Calculated properties

We ran r2SCAN on LuCuS₂ (space group P3m1) and found that its bulk modulus is 84 GPa. When Sc₂AsSe (space group C2/m) is calculated with r2SCAN, the bulk modulus is 89 GPa.